Computed values

Calculations on TiFe4Au (F-43m) with GGA-PBEsol (remark: doubtful) yield a density of states N(E) averaged over approximately E_F ± 0.4 eV of 0.982 states/eV per atom, a spin polarisation near the Fermi level of -21.17 %, a polycrystalline shear modulus in the Voigt-Reuss-Hill approximation of 102.5 GPa, an E_Hill of 262.0 GPa, a C11 of 298.5 GPa and a C12 of 146.2 GPa. With LDA, we obtain for TaNbPt2S6Se2 (Cm) (-4.5% biaxial strain in the (001) plane) a density of states N(E) averaged over approximately E_F ± 0.4 eV of 0.398 states/eV per atom.